First-principles data

Within r2SCAN+rVV10, a C atom (in C6H18HfN3; bonded to 3 H and N; one of 6 alike) of the adsorbed product of the step Hf(NMe2)4 → Hf(NMe2)3* + NMe2* on W(110) slab with a p(2×1) array of O adatoms in threefold-coordinated hollows (½ monolayer) (adsorbed at a surface density of 0.88 × 10¹⁴ per cm²) (remark: the product may have lower forms) is found to have a shortest C–H bond length of 1.09 Å, a largest bonded C–H distance of 1.10 Å, a r(C-N) of 1.47 Å and a vertical position with respect to the top non-H surface atom prior to adsorption of 2.1 Å. A C atom (bonded to 3 H and C, and to Ti of the surface) of intact adsorbed Ta(NtBu)(NEt2)3 on clean C54-TiSi$_2$(001) (adsorbed at a surface density of 0.64 × 10¹⁴ per cm²) was studied in r2SCAN+rVV10 (remark: the thin slab distorts; the surface is metastable, as it has a lower form; partly dissociated, with a bond stretched by over 18%; at best metastable, as a reacted form is lower; a bond of the surface opens), where its shortest C–H bond length equals 1.09 Å, its largest bonded C–H distance equals 1.11 Å, its C-C bond distance equals 1.54 Å, its C–Ti bond length to the surface equals 2.69 Å and its vertical position with respect to the top non-H surface atom prior to adsorption equals 2.7 Å. A C atom (bonded to 3 H and Si; one of 2 alike) of intact adsorbed SiMe2Cl2 on clean (0001) surface of ruthenium (adsorbed at a surface density of 0.99 × 10¹⁴ per cm²) was studied in r2SCAN+rVV10 (remark: at best metastable, as a reacted form is lower), where its shortest C–H bond length equals 1.09 Å, its largest bonded C–H distance equals 1.10 Å, its r(C-Si) equals 1.84 Å and its vertical position with respect to the top non-H surface atom prior to adsorption equals 3.6 Å. Within r2SCAN+rVV10, a C atom (in C4H12NSi; bonded to 3 H and N; C-N 1.47 Å) of reacted SiMe2(NMe2)2 (split into C4H12NSi (on Ta) and C2H6N (on Ta)) on bare θ-TaN(0001), ending in Ta (adsorbed at a surface density of 1.12 × 10¹⁴ per cm²) (remark: the surface is metastable, as it has a lower form; other products may be lower) is found to have a shortest C–H bond length of 1.09 Å, a largest bonded C–H distance of 1.10 Å and a vertical position with respect to the top non-H surface atom prior to adsorption of 3.1 Å. Within r2SCAN+rVV10, a C atom (bonded to 3 H and C) of intact adsorbed acetic acid on AlN(0001) with 75% F coverage relative to the top-layer Al sites (adsorbed at a surface density of 1.00 × 10¹⁴ per cm²) (remark: the slab has an unscreened polarization field; a bond of the surface opens) is found to have a shortest C–H bond length of 1.09 Å, a largest bonded C–H distance of 1.10 Å, a C-C bond distance of 1.47 Å and a vertical position with respect to the top non-H surface atom prior to adsorption of 2.0 Å.